DFT results

LAK on r²SCAN geometries run on reduced-density amorphous InGaZnO4 (ρ = 5.24 g cm⁻³), Zn atom (bonded to 4 O; 3.91 Å from the defect) at interstitial H (charge -1; as H on metal; nearest metals Zn at 1.7 Å, Zn at 1.8 Å, Ga at 3.3 Å, In at 3.5 Å and In at 3.6 Å) (remark: such values missed their lab check; a learned potential made the glass; usually not the lowest form at this charge; includes a lasting rearrangement of the glass) finished: QCC C_Q for Zn-67 = -31.6 MHz